hybrid DFT (HSE06) gives an interstitial cadmium atom in diamond cubic Si (total magnetic moment 1 μB for q = +1 and 0 μB for q = 0, metastable configuration at q = 0) (remark: one charge is never the lowest (negative U); such values missed their lab check) a Franck–Condon relaxation energy in charge state +1 after a vertical transition from charge state 0 of 0.01 eV, an electron–phonon coupling strength (Huang–Rhys factor) in charge state +1, from the geometry of charge state 0 of 0.24, an accepting-mode phonon energy ħΩ for charge state +1, along the +1/0 configuration coordinate of 32 meV, a Franck–Condon relaxation energy in charge state 0 after a vertical transition from charge state +1 of 0.01 eV, an electron–phonon coupling strength (Huang–Rhys factor) in charge state 0, from the geometry of charge state +1 of 0.24 and an accepting-mode phonon energy ħΩ for charge state 0, along the +1/0 configuration coordinate of 31 meV. DFT (PBEsol) gives isolated Mo_ad on Rh(111) (biaxial tension, ε = 1.5%) a nearest Rh neighbor distance at the minimum-energy binding site of 2.28 Å, an elevation above the unadsorbed surface's outermost atom at the energetically lowest site of 1.57 Å, a net Bader charge at the lowest-energy adsorption site of 0.71 e, a magnitude of the adatom's Hirshfeld magnetic moment (spin only) at the lowest-energy site of 0.00 μ_B and an E_hcp − E_fcc of -0.220 eV. r2SCAN+rVV10 on r2SCAN geometries gives the recoil ejection of N from the surface of bare β-Si3N4(10-10) (N knocked outward at 0° to the surface normal, no atom higher, 2 N-Si bonds to the substrate, 1.32 nm² supercell at 0 K) (remark: not checked against measurements) an unrelaxed removal energy of neutral N (all atoms fixed) of 8.01 eV. DFT (r2SCAN) gives the fcc Cu(111) / L12 Al3Li(111) junction (bottom layer named first, 19:4 surface-cell coincidence, residual strain ≤ 1.3%, close-packed rows at 23° to those of the preceding crystal) (remark: this method missed its lab check; an idealized interface; a layer is distorted or partly rebuilt) a work of adhesion between lower Cu and upper Al3Li of 2.39 J/m^2. r2SCAN on r2SCAN+rVV10 geometries gives intact adsorbed H2O on NiSi(010) (clean surface, Pnma indexing, b = shortest axis) (coverage = 0.89/nm2) (remark: the thin slab distorts; the surface is metastable, as it has a lower form) a work function of the adsorbate-covered surface of 4.32 eV. r2SCAN+rVV10 gives initially bare rutile TiO2(110), after replacing 2.6 O per nm² by 2 F each (1.15 nm² cell) (remark: sensitive to the slab's thickness) a ⟨q_Bader⟩, added F, CN_Ti = 2 of -0.71 e and a ⟨d(F–Ti)⟩ for added F bonded to 2 Ti of 1.982 Å. CCSD(T)//ωB97X-D3(BJ) predicts that dissociative electron attachment to gas-phase NH2OH yielding H⁻ and H2NO (parent molecule: hydroxylamine) (remark: not checked against measurements) has a thermochemical threshold at 0 K of 2.55 eV. RPBE on r2SCAN+rVV10 geometries gives one aluminum atom on an unsupported GaS monolayer with one sulfur vacancy on the upper side (remark: not checked against measurements; a lower state that displaces an atom of the sheet isn't counted) a penetration barrier through the sheet from the most stable site of 1.39 eV. PBEsol on HSE06 geometries predicts that an interstitial hydrogen atom in cubic AsGa (charge 0, spin 1/2, about C3v symmetry, nucleus: As with 4 Ga at 2.43 to 2.46 Å, 3.63 Å from the atom with the most spin, mean of 3 alike) (remark: this charge is never the stable one) has a ⁷⁵As NQCC of -11.1 MHz and a ∫(ρ↑ − ρ↓) dV over the atom's Voronoi cell of 0.013 electrons. DFT (r2SCAN) gives an In atom (bonded to 6 O; 2.77 Å from the defect) at interstitial H (charge +1; as a hydroxyl; nearest metals Ga at 2.3 Å, Ga at 2.7 Å, Zn at 2.7 Å, In at 2.8 Å and Zn at 3.0 Å) in a-InGaZnO4 (cooling rate 270 K/ps) (remark: not checked against measurements; a learned potential made the glass; without the cell's charged background, about 0.2 eV higher per unit of positive charge; with the core hole its sign may differ) an initial-state In 1s binding energy relative to the average for indium in the defect-free film of 0.54 eV and an initial-state chemical shift of the In 1s XPS binding energy from the same atom's defect-free value of 0.44 eV. DFT (r2SCAN) gives substitutional silver in Ge-I (net magnetization 1 μB (q = 0), 2 μB (q = -1)) (remark: the spin is unsure; depends on the cell's size; such values missed their lab check) an emission bandwidth at 0 K for electron capture by a center of charge 0 of 0.05 eV. DD-PBE0 on HSE06 geometries predicts that F on O's site next to a vacancy of Si in Si2N2O [Cmc21] (charge -1, spin 1, about C1 symmetry, nucleus: Si with 1 O at 1.63 Å and 3 N at 1.69 to 1.74 Å, 1.69 Å from the atom with the most spin) has a ∫(ρ↑ − ρ↓) dV over the atom's Voronoi cell of 0.007 electrons.